DFT results

single Pt-for-Ta substitution 1.3 Å under the terminating Al plane of Al3Ta(110) / rev-vdW-DF2 (remark: this method missed its lab check on pure metals) / substitution energy (Pt taken from solid Pt, Ta returned to solid Ta) -0.19 eV / segregation energy (from the like site 4.0 Å deep, negative if this site is favored) 0.10 eV